Simulation summary

With DFT (r2SCAN), we obtain for a-Sc<sub>0.9</sub>Si<sub>0.1</sub>O<sub>1.55</sub> on a Ge substrate (remark: a learned potential made the glass; this method failed its lab check) a mass density of the insulator of 3.573 g/cm³ and an optical permittivity of the dielectric of 3.965.
Calculations on amorphous Ca0.7Si0.3O1.3 on GaN with DFT (r2SCAN) (remark: a learned potential made the glass) yield a mass density of the insulator of 2.873 g/cm³ and an optical permittivity of the dielectric of 2.850.
Calculations on a-Ti<sub>0.8</sub>Be<sub>0.2</sub>O<sub>1.8</sub> on a 4H-SiC substrate with DFT (r2SCAN) (remark: a learned potential made the glass) yield a mass density of the insulator of 3.215 g/cm³ and an optical permittivity of the dielectric of 4.432.
Calculations on a-Be<sub>2</sub>Nb<sub>2</sub>O<sub>7</sub> on a Si substrate with DFT (r2SCAN) (remark: a learned potential made the glass; this method failed its lab check) yield a mass density of the insulator of 3.436 g/cm³ and an optical permittivity of the dielectric of 3.436.
Calculations on amorphous Sc0.8Al0.2O1.5 on GaN with DFT (r2SCAN) (remark: a learned potential made the glass) yield a mass density of the insulator of 3.555 g/cm³ and an optical permittivity of the dielectric of 3.908.
Calculations on amorphous Al0.8Ti0.2O1.6 on Si3Ge with DFT (r2SCAN) (remark: a learned potential made the glass; this method failed its lab check) yield a mass density of the insulator of 3.134 g/cm³ and an optical permittivity of the dielectric of 3.111.
Calculations on a-Al<sub>0.7</sub>Si<sub>0.3</sub>O<sub>0.66</sub>N<sub>0.66</sub> on a GaN substrate with DFT (r2SCAN) (remark: a learned potential made the glass) yield a mass density of the insulator of 2.911 g/cm³ and an optical permittivity of the dielectric of 3.334.
With DFT (r2SCAN), we obtain for a-Sr<sub>0.7</sub>Al<sub>0.3</sub>O<sub>1.15</sub> on a GaN substrate (remark: a learned potential made the glass) a mass density of the insulator of 4.021 g/cm³ and an optical permittivity of the dielectric of 3.022.
Calculations on a-Sc<sub>0.9</sub>Zr<sub>0.1</sub>O<sub>1.55</sub> on a GaN substrate with DFT (r2SCAN) (remark: a learned potential made the glass) yield a mass density of the insulator of 3.889 g/cm³ and an optical permittivity of the dielectric of 4.226.
With DFT (r2SCAN), we obtain for a-Ti<sub>0.8</sub>Ca<sub>0.2</sub>O<sub>1.8</sub> on a GaN substrate (remark: a learned potential made the glass) a mass density of the insulator of 3.295 g/cm³ and an optical permittivity of the dielectric of 4.265.
With DFT (r2SCAN), we obtain for a-ScO<sub>1.09</sub>N<sub>0.27</sub> on a Si substrate (remark: a learned potential made the glass; this method failed its lab check) a mass density of the insulator of 3.675 g/cm³ and an optical permittivity of the dielectric of 4.837.
With DFT (r2SCAN), we obtain for a-AlO<sub>0.6</sub>N<sub>0.6</sub> on a GaN substrate (remark: a learned potential made the glass) a mass density of the insulator of 3.007 g/cm³ and an optical permittivity of the dielectric of 3.534.
Calculations on a-Al<sub>0.6</sub>Ca<sub>0.4</sub>O<sub>0.79</sub>N<sub>0.34</sub> on a Si substrate with DFT (r2SCAN) (remark: a learned potential made the glass; this method failed its lab check) yield a mass density of the insulator of 2.891 g/cm³ and an optical permittivity of the dielectric of 3.334.
With DFT (r2SCAN), we obtain for a-Ti<sub>0.9</sub>Al<sub>0.1</sub>O<sub>1.95</sub> on a Ga<sub>2</sub>AsSb substrate (remark: a learned potential made the glass; this method failed its lab check) a mass density of the insulator of 3.153 g/cm³ and an optical permittivity of the dielectric of 4.280.
With DFT (r2SCAN), we obtain for amorphous Ti0.8Mg0.2O1.8 on GaN (remark: a learned potential made the glass) a mass density of the insulator of 3.216 g/cm³ and an optical permittivity of the dielectric of 4.229.
Calculations on a-Sc<sub>0.7</sub>La<sub>0.3</sub>O<sub>1.5</sub> on a 4H-SiC substrate with DFT (r2SCAN) (remark: a learned potential made the glass) yield a mass density of the insulator of 4.489 g/cm³ and an optical permittivity of the dielectric of 4.085.